Simulation summary

At the binary-encounter-Bethe (BEB) theory on G0W0 levels//ωB97X-D3(BJ) level, gaseous Ti(NMe2)(OH) (name: (dimethylamido)(hydroxo)titanium) (remark: not checked against measurements) shows a total cross section for ionization by electron impact at 50 eV of 14.7 Å², a total cross section for ionization by electron impact at 70 eV of 15.6 Å², a total cross section for ionization by electron impact at 100 eV of 15.3 Å², a total cross section for ionization by electron impact at 200 eV of 12.3 Å², a total cross section for ionization by electron impact at 500 eV of 7.35 Å² and a total cross section for ionization by electron impact at 1000 eV of 4.49 Å².
According to r2SCAN+rVV10, the band of the bend of CH bonded to two C and Hf (the 5th highest in wavenumber of 6 such; 6 modes per cell) at the reacting site after the step Si-H* + Hf(MeCp)2Me(OMe) → Si-Hf(MeCp)2(OMe)* + CH4 on H-passivated Si(100)-2×1 surface made up of H–Si–Si–H dimers (1.2 nm² surface cell) (remark: the product may have lower forms) has an intensity-weighted average harmonic wavenumber of 832 1/cm and a harmonic band position after H → D exchange of 653 1/cm.
At the PBEsol level, a random distribution of Cu on the Ni sublattice of NiAl (nickel monoaluminide) [Pm-3m, cubic] (defect-to-lattice-site ratio 6.1:100, corresponding to 12% of the nickel positions) shows a crystallographic density Dx of 6.06 g/cm³ and a (V − V_perfect)/V_perfect at equal number of lattice sites (uncertainty ≥ 0.5 pp) of 1.3 %.
At the r2SCAN on r2SCAN+rVV10 geometries level, the reaction Si-N + HCl → Si-Cl + H-N of one molecule with one Si-N bond in amorphous Si4O5N2 (at one 1.73 Å bond picked as typical, with the attacked Si bonded to 2 O and 2 N, and the leaving N to 3 Si at angles of 123° and 125° to the bond) (remark: the same calculation in r2SCAN+rVV10 missed its lab check on reaction energies; a learned potential made the glass; the attacked bond doesn't fully break) shows a ΔE_rxn (vs. free molecule + empty glass, negative = favourable) of 0.66 eV.
At the rev-vdW-DF2 level, CH3O adsorbed on Ru(0001) precovered with 2.0 CH2CHCHCH2 per nm² (1.02 nm² cell) shows a net adsorbate charge (Bader partitioning of the electron density) of -0.52 e, an adsorbate-induced work function change of -0.29 eV and an upper end of the adsorbate's harmonic vibrational spectrum of 2965 1/cm.
At the HSE06 on r2SCAN+rVV10 geometries level, NaCl-type ZnO with Hf on 4.17% of cation sites, compensated by 4.17% cation-site vacancies (fully relaxed Zn44Hf2O48 supercell, one special quasi-random structure) (remark: this method missed its lab check) shows a calculated E_gap (counting any defect levels) of 2.80 eV.
According to r2SCAN+rVV10, Mg/Hf co-doped rocksalt Al0.75Sc0.25N with 2.08% Mg and 2.08% Hf on the cation sites (fully relaxed Al34Sc12HfMgN48 supercell, one special quasi-random structure) (remark: not checked against measurements) has a lattice constant a of 4.190 Å.
According to HSE06, La replacing Hf complexed with F replacing O in monoclinic hafnia [P21/c, monoclinic] (charge +1, spin 1/2, on the O site with 3 Hf at a mean 2.08 Å, about C1 symmetry, nucleus: O with 2 Hf at 2.04 to 2.11 Å, 1 O at 2.09 Å and 1 La at 2.35 Å, with the most spin) has a principal component of A(¹⁷O) with the smallest absolute value of 22.2 MHz, an intermediate-magnitude principal value of the ¹⁷O hyperfine tensor of 23.6 MHz, a ¹⁷O principal hyperfine coupling constant (largest in magnitude) of -218 MHz and a core correction A1c to the ¹⁷O Fermi-contact hyperfine coupling of 69.1 MHz.
According to PBEsol ΔSCF on HSE06 geometries, an O atom (bonded to 2 Si at 1.62 Å with an angle of 132°; 3.3 Å from the defect's centre; 2.4 Å into the amorphous SiO2 from the interface) at a Si dangling bond (backed by three Si, a centre of the Pb family) with added F (charge 0; 0.1 Å into the Si0.75Ge0.25 from the interface) in a stack of SiO2/Si0.75Ge0.25(110) stack with the Si0.75Ge0.25 coherently strained to silicon (remark: atoms' shifts narrowly missed their lab check; one small model of the interface) has an O 1s core-level shift with respect to the mean binding energy in the interior of a-SiO2 without the defect of -0.36 eV, an initial-state O 1s CLS vs. the mean line of the defect-free a-SiO2 interior of -0.11 eV and an O 1s final-state shift, referenced to the mean peak position in the interior of the pristine amorphous SiO2 of -0.25 eV.
At the ωB97M-V//ωB97X-D3(BJ) level, the reactant adduct in the vapor-phase ligand-exchange step CoCl2 + Si2H6 → CoHCl + SiH3SiH2Cl (quartet spin state) (remark: not checked against measurements) shows an enthalpy change from the free reactants at 298 K of -33.1 kJ/mol.
At the PBEsol on r2SCAN geometries level, Pt_Ir in a-Ir45Ta55 (mean value over the sites sampled) (remark: not checked against measurements; a learned potential made the glass; only 2 sites gave a value) shows a substitutional formation energy referenced to bulk Pt and bulk Ir of -0.11 eV.
At the r2SCAN level, the K interstitial complexed with C replacing O in α-quartz silica (spin-polarized, total moment 2 μB at charge state +1 and 1 μB at charge state 0, not the lowest-energy structure but a metastable one at charge state 0) (remark: such values missed their lab check) shows an E_rel (q = +1, from the q = 0 geometry) of 1.22 eV, a Huang–Rhys S of the final charge state +1 after a vertical transition at the geometry of charge state 0 of 30, an effective phonon energy at charge +1, +1/0 configuration coordinate of 32 meV, an E_rel (q = 0, from the q = +1 geometry) of 1.19 eV, a Huang–Rhys S of the final charge state 0 after a vertical transition at the geometry of charge state +1 of 28 and an effective phonon energy at charge 0, +1/0 configuration coordinate of 34 meV.
At the r2SCAN + transition-state theory with a kT/h prefactor level, V_O near the SiO2/GaN interface on the polar faces of GaN (1.2 Å into the amorphous SiO2 from interface 1, the Ga face, (0001), of GaN against SiO2, total charge 0, reaction: the O vacancy + H2 → 2 H on its cations) (remark: one path at one site in one model; more than one step, with one saddle converged; not checked against measurements) shows a log10 of the zero-point-energy-corrected forward reaction frequency in Hz (s⁻¹) at 125 °C of -8.3, a log10 of the zero-point-energy-corrected forward reaction frequency in Hz (s⁻¹) at 400 °C of 0.6, a log10 of the backward rate constant in s⁻¹, including ZPE correction, at 125 °C of -18.6 and a log10 of the backward rate constant in s⁻¹, including ZPE correction, at 400 °C of -5.5.
According to r2SCAN-D4//ωB97X-D3(BJ), gaseous Ti(OMe)4(NHMe2) (name: (dimethylamine)tetramethoxotitanium) (remark: not checked against measurements; DFT may falsely share the charge between the ion's pieces) has an AIE (cation is a loosely bound fragment complex) of 7.24 eV.
According to PBEsol on HSE06 geometries, Sr replacing Hf complexed with N replacing O in HfZrO4 (HZO) [Pc, monoclinic] (polar orthorhombic phase, Hf and Zr in alternate (001) planes, charge 0, spin 1/2, on the O site with 2 Hf and 1 Zr at a mean 2.11 Å, about C1 symmetry, nucleus: Zr with 6 O at 1.99 to 2.26 Å and 1 N at 2.19 Å, 2.19 Å from the atom with the most spin) (remark: the isotropic part lacks core polarization) has a ⁹¹Zr dipolar hyperfine term T (A∥ = a_iso + 2T) of 0.51 MHz.
According to r2SCAN ΔSCF on r2SCAN+rVV10 geometries, a surface O atom (bonded to H and Zn, and to In of the adsorbate; 0.4 Å above the adsorbate-free surface's top heavy atom) beside the adsorbed product of the step O-H* + O-InMe2* → (O)2InMe* + CH4 (earlier: InMe3 binds at O-H and loses Me as CH4) on hydroxylated wurtzite ZnO(0001) surface with 5.6 OH per nm² in bridge sites (0.92 nm⁻² coverage) (remark: its lab check passed, but had no case like this; the slab has an unscreened polarization field; the slab's own field lowers the top's lines by roughly 0.2 eV against the substrate's; the product may have lower forms) has an O 1s binding energy (referenced to the vacuum level of the adsorbate-free surface, calibrated to one measured line) of 534.58 eV, an O 1s binding energy shift relative to the substrate peak of 1.31 eV and an initial-state contribution to the O 1s core-level shift relative to the substrate peak of 0.42 eV.
According to optB88-vdW//rev-vdW-DF2, the reaction Ir(C2H4)2(Cp)* → Ir(C2H4)(Cp)* + C2H4* on Ir(111) precovered with 5.6 CO per nm² (supercell area of 1.61 nm²) (remark: the same calculation in rev-vdW-DF2 missed its lab check on clean surfaces' barriers; DFT didn't follow the whole path) has an activation energy (Ea) relative to the adsorbed reactant state of 1.41 eV and an ETS relative to the gas-phase reactant of 0.28 eV.
According to HSE06 on r2SCAN geometries, a Zn atom (neighbours O at 1.93, 1.94 and 2.13 Å; H at 1.68 Å; nearest metal Ga at 2.98 Å; 1.68 Å from the defect) at an O vacancy holding one H (charge +1; as H on metal; the missing O was bonded to 2 In, 1 Ga and 1 Zn; nearest metals In at 2.0 Å, Zn at 2.1 Å, In at 2.4 Å, Ga at 3.0 Å and Ga at 3.3 Å) in amorphous In-Ga-Zn oxide (In:Ga:Zn = 1:3:2) (remark: such values missed their lab check; a learned potential made the glass) has a ⁶⁷Zn quadrupolar coupling constant C_Q of 23.5 MHz and a quadrupolar asymmetry of 0.45.
According to PBE0-D3(BJ)//ωB97X-D3(BJ), the prereaction complex for gas-phase formation of Cu(C2H5)I2 from CuI and CH3CH2I by oxidative addition (OA) (singlet state) (remark: not checked against measurements) has an enthalpy change from the free reactants at 298 K of -112.6 kJ/mol.
According to binary-encounter-Bethe (BEB) theory on G0W0 levels//ωB97X-D3(BJ), gaseous TeF5 (name: tellurium pentafluoride) (remark: this method missed its lab check) has a maximum total EI cross section of 9.27 Å².
At the G0W0@ωB97X-D3(BJ)//ωB97X-D3(BJ) level, gaseous Hf(SiH3)(NMe2)3 (name: tris(dimethylamido)(silyl)hafnium) (remark: not checked against measurements) shows a binding energy of the occupied level numbered 13 from the HOMO, degenerate sets counted once of 20.0 eV, a binding energy of the occupied level numbered 14 from the HOMO, degenerate sets counted once of 23.0 eV, a binding energy of the occupied level numbered 15 from the HOMO, degenerate sets counted once of 27.2 eV and a binding energy of the occupied level numbered 16 from the HOMO, degenerate sets counted once of 39.2 eV.
At the r2SCAN+rVV10 level, Hf0.5Zr0.5O2 + 12.5 at.% Ce (cation basis), orthorhombic Pbca, antipolar (-2% biaxial strain relative to the polar phase's (001) plane, lowest-energy orientation for this phase, one Hf14Zr14Ce4O64 SQS cell) (remark: not checked against measurements) shows a shortest edge length of the pseudo-cubic unit cell of 4.991 Å, an intermediate pseudocubic lattice constant of 5.183 Å and a longest pseudocubic lattice constant of 5.289 Å.
At the r2SCAN level, Nb replacing Zr in monoclinic zirconium dioxide [P21/c, monoclinic] (spin state with total moment 0 μB for defect charge +1 and 1 μB for defect charge 0) (remark: the host also self-traps holes; such energies were too low in their lab check) shows a vertical photoluminescence energy for hole capture at charge 0 of 2.42 eV and a vertical photoionization energy for hole emission from charge state +1 of 3.97 eV.
At the RPBE on rescaled rev-vdW-DF2 geometries level, outward diffusion of H at the Mo/Si-terminated tetragonal MoSi2(110) surface (1.9 H atoms/nm², from its most stable site 2.15 to 4.3 Å deep to that up to 2.15 Å deep) (remark: not checked against measurements) shows an overall classical barrier height (ZPE excluded) of 0.45 eV.